DFT results

formula & case & functional & remark & result \\
\hline
clean Ru(0001) surface & reaction ethanedithiol → C2H5S2* + H* (by C-H scission; ethanedithiol = 1,2-ethanedithiol), cell footprint 1.01 nm² & r²SCAN+rVV10 & - & d$_{TS}$(C–H) of the bond cleaved in the reaction 1.43 Å; lower limit of the transition-state imaginary frequency 915 cm⁻¹ \\
otherwise hydrogen-terminated Si(001) 2x1 surface & reaction CH3* + H* → CH4(g) (recombinative desorption) at the two atoms of one dimer (Ge-CH3 and Ge-H), cell cross-section 2.36 nm² parallel to the surface & r²SCAN+rVV10 & - & d(C–H) at the TS (bond formed) 1.48 Å; TS bond length of the Ge–C bond that is cleaved 2.21 Å; TS bond length of the Ge–H bond that is cleaved 1.95 Å; lower bound on the TS imaginary frequency 1319 cm⁻¹ \\
clean Cu(100) surface & reaction aniline → C6H6N* + H* (by C-H scission), cell footprint 1.01 nm² & r²SCAN+rVV10 & - & d$_{TS}$(C–H) of the bond cleaved in the reaction 1.65 Å; lower limit of the transition-state imaginary frequency 1093 cm⁻¹ \\
Ir(111) clean surface & reaction C5H5* → C5H4* + H* (ligand's decomposition on a metal; following CpH → C5H5* + H), cell cross-section 1.02 nm² parallel to the surface & r²SCAN+rVV10 & - & TS bond length of the C–H bond that is cleaved 1.56 Å; lower bound on the TS imaginary frequency 946 cm⁻¹ \\
bare TiN(100) & reaction SiMe2(tBu)(NMe2) → C8H20NSi* + H* (by C-H scission, on the surface's metal atoms; SiMe2(tBu)(NMe2) = (tert-butyl)(dimethylamino)dimethylsilane), 1.16 nm² cell & r²SCAN+rVV10 & - & d$_{TS}$(C–H) of the bond cleaved in the reaction 1.71 Å; lower limit of the transition-state imaginary frequency 968 cm⁻¹ \\
clean W(110) surface & reaction AlEt3 → C6H14Al* + H* (by C-H scission; AlEt3 = triethylaluminium), cell footprint 1.13 nm² & r²SCAN+rVV10 & - & d$_{TS}$(C–H) of the bond cleaved in the reaction 1.61 Å; lower limit of the transition-state imaginary frequency 837 cm⁻¹ \\
clean Pt(111) surface & reaction Hf(OtBu)4 → C16H35HfO4* + H* (by C-H scission; Hf(OtBu)4 = tetrakis(tert-butoxo)hafnium), cell footprint 1.67 nm² & r²SCAN+rVV10 & its electronic state is in doubt & d$_{TS}$(C–H) of the bond cleaved in the reaction 1.53 Å; lower limit of the transition-state imaginary frequency 884 cm⁻¹; zero-point energy of the transition state less that of the separated reactants -0.20 eV \\
otherwise Cl-terminated Si(001)-(2×1) with rebonded SB steps & reaction CH3* + H* → CH4(g) (recombinative desorption) at two neighbouring rebonded atoms at a step's foot (Si-CH3 and Si-H), cell cross-section 4.73 nm² parallel to the surface & r²SCAN+rVV10 & - & d(C–H) at the TS (bond formed) 1.33 Å; TS bond length of the Si–C bond that is cleaved 2.13 Å; TS bond length of the Si–H bond that is cleaved 2.02 Å; lower bound on the TS imaginary frequency 1111 cm⁻¹ \\
clean Co(0001) surface & reaction Zr(NMe2)4 → C8H23N4Zr* + H* (by C-H scission; Zr(NMe2)4 = tetrakis(dimethylamido)zirconium), cell footprint 0.84 nm² & r²SCAN+rVV10 & crowded by its periodic images & d$_{TS}$(C–H) of the bond cleaved in the reaction 1.48 Å; lower limit of the transition-state imaginary frequency 788 cm⁻¹; zero-point energy of the transition state less that of the separated reactants -0.08 eV \\
stepped (000$\bar{1}$) surface of 4H-SiC (bilayer step height), all other surface sites capped by H & reaction CH3* + H* → CH4(g) (recombinative desorption) at an atom of a step's edge and the lower terrace's nearest (Si-CH3 and C-H), cell cross-section 2.62 nm² parallel to the surface & r²SCAN+rVV10 & - & d(C–H) at the TS (bond formed) 1.21 Å; TS bond length of the Si–C bond that is cleaved 2.30 Å; TS bond length of the C–H bond that is cleaved 1.91 Å; lower bound on the TS imaginary frequency 396 cm⁻¹ \\
H-capped InP(001)-2×2 & reaction In(CH3)3(g) + H* → In(CH3)2* + CH4(g) (exchange with a surface group; the molecule's C atom bonds to the surface group's H atom, and the rest of the molecule stays on the surface) at a surface P atom, one H per dimer, 1.39 nm² cell & r²SCAN+rVV10 & - & d(C–H) at the TS (bond formed) 1.49 Å; TS bond length of the In–C bond that is cleaved 2.39 Å; TS bond length of the P–H bond that is cleaved 1.70 Å; lower bound on the TS imaginary frequency 1089 cm⁻¹ \\
H-covered Al$_{0.25}$Ga$_{0.75}$N(0001) with a 2×2 N-adatom reconstruction & reaction Mg(C5H5)2(g) + H* → MgC5H5* + C5H6(g) (exchange with a surface group; the molecule's C atom bonds to the surface group's H atom, and the rest of the molecule stays on the surface) at a surface N adatom, cell cross-section 1.04 nm² parallel to the surface & r²SCAN+rVV10 & one random arrangement of the alloy; the saddle covers only a later part of the step & d(C–H) at the TS (bond formed) 1.32 Å; length of the shortest of 5 scissile Mg–C bonds in the TS geometry 2.47 Å; TS bond length r(Mg–C), longest of 5 bonds broken in the reaction 3.55 Å; TS bond length of the N–H bond that is cleaved 1.53 Å; lower bound on the TS imaginary frequency 986 cm⁻¹ \\
clean Mo(110) surface & reaction Hacac → C5H7O2* + H* (by C-H scission; Hacac = acetylacetone (enol)), cell footprint 1.12 nm² & r²SCAN+rVV10 & - & d$_{TS}$(C–H) of the bond cleaved in the reaction 1.49 Å; lower limit of the transition-state imaginary frequency 966 cm⁻¹; zero-point energy of the transition state less that of the separated reactants -0.20 eV \\
Rh(111) clean surface & reaction NMe2* → MeN=CH2* + H* (ligand's decomposition on a metal; following HNMe2 → NMe2* + H), cell cross-section 0.99 nm² parallel to the surface & r²SCAN+rVV10 & r2SCAN+rVV10's magnetism here may be an artefact & TS bond length of the C–H bond that is cleaved 1.47 Å; lower bound on the TS imaginary frequency 811 cm⁻¹ \\
clean NiAl(110) surface & reaction Hf(NMe2)4 → C8H23HfN4* + H* (by C-H scission; Hf(NMe2)4 = tetrakis(dimethylamido)hafnium), cell footprint 0.92 nm² & r²SCAN+rVV10 & crowded by its periodic images & d$_{TS}$(C–H) of the bond cleaved in the reaction 1.59 Å; lower limit of the transition-state imaginary frequency 964 cm⁻¹; zero-point energy of the transition state less that of the separated reactants -0.04 eV \\
bare C54-TiSi2(001) & reaction EtOH → C2H5O* + H* (by C-H scission, with further changes of bonds; EtOH = ethanol), 1.57 nm² cell & r²SCAN+rVV10 & the slab has a lower form & d$_{TS}$(C–H) of the bond cleaved in the reaction 1.61 Å; lower limit of the transition-state imaginary frequency 751 cm⁻¹ \\